Computed values

At the HSE06 level, Hf_Al point defect close to the interface of amorphous HfO2 on amorphous Al2O3 (layer: amorphous Al2O3, distance from interface 1: 5.1 Å, bonded atoms: 5 O) (remark: one site in one model; shallow levels aren't counted) shows a stable charge across the gap of amorphous HfO2 of 1 e.